{"compound": "NiVSi(010)", "space_group": "No. 62", "system": "slab thickness = 7.0 Å", "method": "PBEsol", "total magnetic moment per atom [μB per atom]": 0.25}
{"compound": "ZnCuNiRh(110)", "space_group": "No. 216", "system": "slab thickness = 8.2 Å", "method": "LDA", "total magnetic moment per atom [μB per atom]": 0.13}
{"compound": "EuCo2Si2", "space_group": "I4/mmm", "method": "HSE12", "total magnetic moment per atom [μB per atom]": 1.42}
{"compound": "orthorhombic FeYO3", "space_group": "No. 62", "method": "PBEsol", "total magnetic moment per atom [μB per atom]": 0.56}
{"compound": "YFe4Ge2", "space_group": "P42/mnm", "system": "(100) surface, 10.7 Å film", "method": "PBEsol", "total magnetic moment per atom [μB per atom]": 0.64}
{"compound": "AgCeGe(11-20)", "space_group": "No. 186", "system": "slab thickness = 9.0 Å", "method": "PBEsol", "remark": "doubtful", "total magnetic moment per atom [μB per atom]": 0.33}
{"compound": "Pd3V", "space_group": "No. 221", "method": "HSE06", "total magnetic moment per atom [μB per atom]": 0.48}
{"compound": "NiCoFe(110)", "space_group": "No. 123", "system": "slab thickness = 5.2 Å", "method": "optPBE-vdW", "total magnetic moment per atom [μB per atom]": 1.76}
{"compound": "Co3FeSc2", "system": "(10-10) slab, ~8 Å thick, indexed on the ordered crystal's axes, outermost Sc replaced by Nb", "method": "PBEsol", "total magnetic moment per atom [μB per atom]": 0.41}
{"compound": "SnRuVTi(110)", "space_group": "No. 216", "system": "slab thickness = 4.4 Å", "method": "PBEsol", "total magnetic moment per atom [μB per atom]": 0.47}
{"compound": "Gd2SCl4(001)", "space_group": "No. 15", "system": "slab thickness = 6.8 Å", "method": "r2SCAN", "total magnetic moment per atom [μB per atom]": 2.00}
{"compound": "RhIr2Cr", "space_group": "No. 119", "method": "MS0", "total magnetic moment per atom [μB per atom]": 0.40}
{"compound": "WV2IrO8", "space_group": "Imm2", "method": "PBEsol", "total magnetic moment per atom [μB per atom]": 0.17}
{"compound": "TiFe2In", "space_group": "P4/mmm", "system": "(110) surface, 6.4 Å film", "method": "r²SCAN+SOC", "remark": "doubtful", "total magnetic moment per atom [μB per atom]": 0.93}
{"compound": "CoSi(100)", "space_group": "No. 62", "system": "slab thickness = 10.6 Å", "method": "PBEsol", "total magnetic moment per atom [μB per atom]": 0.24}
{"compound": "SrRuSi2", "system": "(010) film, about 8 Å thick (on the ordered crystal's own axes), with Fe for the outermost Ru", "method": "HSE06", "total magnetic moment per atom [μB per atom]": 0.25}
{"compound": "Cr2InCl6", "space_group": "P-31m", "system": "(11-20) surface, 6.2 Å film", "method": "LDA", "total magnetic moment per atom [μB per atom]": 0.78}
{"compound": "MnS6F2", "space_group": "C2/m", "method": "r²SCAN+rVV10", "remark": "not the ground state", "total magnetic moment per atom [μB per atom]": 0.56}
{"compound": "Ni3Pd2Co2", "space_group": "No. 160", "method": "PBEsol", "total magnetic moment per atom [μB per atom]": 0.86}
{"compound": "NiPdF6(10-10)", "space_group": "No. 148", "system": "slab thickness = 4.3 Å", "method": "PBEsol", "total magnetic moment per atom [μB per atom]": 0.42}
{"compound": "Al3MnY3Si2", "space_group": "No. 189", "method": "MS2", "total magnetic moment per atom [μB per atom]": 0.25}
{"compound": "TiCr2Te5S", "space_group": "Cm", "method": "HISS", "total magnetic moment per atom [μB per atom]": 0.60}
{"compound": "IrHf2Si2", "system": "(100) slab, ~8 Å thick, indexed on the ordered crystal's axes, outermost Ir replaced by Co", "method": "PBEsol", "total magnetic moment per atom [μB per atom]": 0.05}
{"compound": "CuCoRhIr(11-20)", "space_group": "No. 156", "system": "slab thickness = 5.3 Å", "method": "optB88-vdW", "total magnetic moment per atom [μB per atom]": 0.66}